Calculations on rhombohedral ordered In0.5Ga0.25Al0.25N(11-20) [R3m] (5.0 Å film) with SCAN (remark: doubtful: it includes the strain energy of another functional's geometry) yield a surface formation energy of 1.67 J/m^2.